Simulation summary

Compound	Symmetry	Case	Theory	Volume [Å³/atom]
Y₄Zn₂MgAl	P4/mmm	superlattice period 2 + 2	DFT-r2SCAN	24
TaNbFe₂Ni₄	Pmma	superlattice period 2 + 2	DFT-PBEsol	12
Fe₂PtPdGe₂	P4mm	-	PET-OMat-S (machine-learned potential)	14
LiSmSe₂	R-3m	-	DFT-r2SCAN	24
YNiPtB₂C	Cmmm	superlattice period 2 + 2	r2SCAN+rVV10	12
Zn₂Cd₂SSeTe₂	C2	superlattice period 1 + 1	DFT-r2SCAN	28
HfZrSSe₃	Pm	-	SevenNet-0+D3(BJ) (machine-learned potential)	24
NaCdInS₃	Cm	-	PET-OMat-S (machine-learned potential)	27